Simulation summary

Q: What does PBEsol give for Co2TaMg (Fm-3m, cubic)?
A: The lowest zone-center optical phonon frequency (negative if imaginary) is 187.6 cm^-1.

Task: estimate the r²SCAN result for Sr2FeAsO6 (I4/m) (spins ferromagnetic) (remark: doubtful).
Answer: directionally averaged hole effective mass (harmonic mean) 0.721 m₀

Q: What does r²SCAN give for Al2SbAs (P-6m2)?
A: The lattice parameter a is 3.849 Å, the cell length c is 19.39 Å, the D_calc is 5.021 g/cm^3 and the mean nearest-neighbour distance is 2.708 Å.

Q: What does PBEsol+SOC give for Mn5MgTe6 (P3m1, trigonal)?
A: The net magnetic moment μ is 2.1 μB per atom.